First-principles data

With RPBE at r2SCAN's lattice, we obtain for a Se dopant on a P site adjacent to interstitial H in cubic InP (F-43m, cubic) (defect charge 0, point group C3v) a H–In bond length at the defect (64-site supercell, single k-point) of 1.903 Å.